When Y3Ni3Si (C2/m) is calculated with DFT (r2SCAN), the absorption of a small sphere in water (400 to 700 nm) is 20 μm²/μm³ and the absorption of a small sphere in water (700 to 1350 nm) is 5.8 μm²/μm³.
When YNbB3 (P21/m) is calculated with DFT (r2SCAN), the absorption of a small sphere in water (400 to 700 nm) is 16 μm²/μm³ and the absorption of a small sphere in water (700 to 1350 nm) is 5.0 μm²/μm³.
We ran DFT (r2SCAN) on Th4P3S (R-3m) and found that its absorption of a small sphere in water (400 to 700 nm) is 25 μm²/μm³ and its absorption of a small sphere in water (700 to 1350 nm) is 11 μm²/μm³.
When Ag8In2Ga3 (P2/m) is calculated with DFT (r2SCAN), the absorption of a small sphere in water (400 to 700 nm) is 11 μm²/μm³ and the absorption of a small sphere in water (700 to 1350 nm) is 2.5 μm²/μm³.
When La2Si2I (Imma) is calculated with r2SCAN+rVV10, the absorption of a small sphere in water (400 to 700 nm) is 17 μm²/μm³ and the absorption of a small sphere in water (700 to 1350 nm) is 5.4 μm²/μm³.
When BaYNiO4 (I4mm) is calculated with r2SCAN+U, the absorption of a small sphere in water (400 to 700 nm) is 8.9 μm²/μm³ and the absorption of a small sphere in water (700 to 1350 nm) is 15 μm²/μm³.
We ran DFT (r2SCAN) on Ti2RuIn (P4/mmm) and found that its absorption of a small sphere in water (400 to 700 nm) is 11 μm²/μm³ and its absorption of a small sphere in water (700 to 1350 nm) is 3.1 μm²/μm³.
We ran r2SCAN+rVV10 on RhS2Br12 (R-3m) and found that its absorption of a small sphere in water (400 to 700 nm) is 11 μm²/μm³ and its absorption of a small sphere in water (700 to 1350 nm) is 2.0 μm²/μm³.
When YPd2Au6 (C2/m) is calculated with DFT (r2SCAN), the absorption of a small sphere in water (400 to 700 nm) is 20 μm²/μm³ and the absorption of a small sphere in water (700 to 1350 nm) is 5.4 μm²/μm³.
When Pd6CuAg2 (C2/m) is calculated with DFT (r2SCAN), the absorption of a small sphere in water (400 to 700 nm) is 18 μm²/μm³ and the absorption of a small sphere in water (700 to 1350 nm) is 4.0 μm²/μm³.
We ran DFT (r2SCAN) on NbMnNi6 (P4/mmm) and found that its absorption of a small sphere in water (400 to 700 nm) is 8.9 μm²/μm³ and its absorption of a small sphere in water (700 to 1350 nm) is 2.6 μm²/μm³.
When CaGaSi (P63/mmc) is calculated with DFT (r2SCAN), the absorption of a small sphere in water (400 to 700 nm) is 12 μm²/μm³ and the absorption of a small sphere in water (700 to 1350 nm) is 11 μm²/μm³.
When Mg6IrPd5 (Cmmm) is calculated with DFT (r2SCAN), the absorption of a small sphere in water (400 to 700 nm) is 25 μm²/μm³ and the absorption of a small sphere in water (700 to 1350 nm) is 5.2 μm²/μm³.
When La2Pd9Sn4 (P-3m1) is calculated with DFT (r2SCAN), the absorption of a small sphere in water (400 to 700 nm) is 27 μm²/μm³ and the absorption of a small sphere in water (700 to 1350 nm) is 5.1 μm²/μm³.
We ran DFT (r2SCAN) on Y3MgN (Pmmm) and found that its absorption of a small sphere in water (400 to 700 nm) is 27 μm²/μm³ and its absorption of a small sphere in water (700 to 1350 nm) is 8.1 μm²/μm³.
We ran DFT (r2SCAN) on LiEuGe2 (Pnma) and found that its absorption of a small sphere in water (400 to 700 nm) is 12 μm²/μm³ and its absorption of a small sphere in water (700 to 1350 nm) is 6.9 μm²/μm³.